formula & system & method & remark & result \\
\hline
P63mc 4H-SiC with 2.78% Cd occupancy of the Si sublattice (1.3×10²¹ cm⁻³) & charge-neutral periodic doping, hexagonal site bonded to 4 carbon atoms, cell fixed to the undoped r2SCAN lattice, dopant site symmetry 3m, no spin-orbit interaction & r²SCAN & not checked against measurements; another form is close in energy, and other methods may prefer it & CBM shift upon doping, with host-core alignment 0.138 eV; Bloch character retained by the conduction band edge 94 %; Cd character at the bottom of the conduction band 1.5 %; CBM exchange splitting ΔE$_{ex}$ (minority − majority) 0.028 eV \\
2H-WSe$_{2}$:N (P63/mmc, [N] = 3.2×10²⁰ cm⁻³, 1% of Se sites) & non-SOC calculation, bulk layered phase, ordered array of charge-neutral dopants, undoped lattice constants from r2SCAN+rVV10 & r2SCAN on r2SCAN+rVV10 geometries & not checked against measurements; its carriers are neither clearly free nor bound & CBM shift upon doping, with host-core alignment 0.033 eV; Bloch character retained by the conduction band edge 96 %; N character at the bottom of the conduction band 0.1 %; CBM exchange splitting ΔE$_{ex}$ (minority − majority) 0.007 eV \\